Computed values

Ir5V2Nb (Amm2) by r²SCAN → bulk modulus 312 GPa
Sc2Sr3O6 (I4/mmm) by HSE → theoretical max. energy gap near E_F 4.034 eV, theoretical HOMO-LUMO energy gap ΔE_HL 4.034 eV
rubidium calcium chloride (R3c), Ca_Rb[0], 40 atoms per supercell, pure elements as reference by MS0 (remark: doubtful: it includes the strain energy of another functional's geometry) → energy of formation 1.89 eV
Cu2MnRb2Te4, thin (110)-oriented layer, ≈8-Å-thick layer with the outermost Te substituted by Se, indices in the ordered crystal's lattice basis by r²SCAN → largest atomic spin magnetic moment 3.687 μB